First-principles data

Crystal & System & Theory & Remark & Change in adsorption energy from the clean surface (positive if weaker) [eV] \\
\hline
NH$_{2}$ on Rh(111) with 1.3 hfac nm⁻² preadsorbed & 1.57 nm² cell, hfac: hexafluoroacetylacetonate & rev-vdW-DF2 & this method missed its lab check on clean surfaces; the clean surface's cell may differ in width & -0.23 \\